{"formula": "amorphous 2:1:2 indium-gallium-zinc oxide", "case": "O atom (bonded to 2 In, 1 Ga and 1 Zn; 2.76 Å from the defect) at an O vacancy holding two H (charge +2; as one H on metal and a hydroxyl; the missing O was bonded to 1 In, 1 Ga and 1 Zn; nearest metals Ga at 1.7 Å, In at 2.3 Å, Zn at 2.4 Å, In at 3.3 Å and Zn at 3.4 Å)", "xc": "r²SCAN", "remark": "such values missed their lab check; a learned potential made the glass", "C_Q(¹⁷O) [MHz]": 4.43, "EFG tensor asymmetry": 0.36}
{"formula": "a single W adatom on Ru(0001) with Mg in a quarter of its top layer", "xc": "transition-state theory on PBEsol", "remark": "not checked against measurements; the added element's arrangement is assumed; the prefactor is assumed, and may be tenfold off", "Γex per path for adatom exchange with a surface atom at 25 °C [s⁻¹]": 5e-38, "Γex per path for adatom exchange with a surface atom at 100 °C [s⁻¹]": 5.2e-28, "Γex per path for adatom exchange with a surface atom at 250 °C [s⁻¹]": 1.3e-16, "Γex per path for adatom exchange with a surface atom at 400 °C [s⁻¹]": 2.9e-10}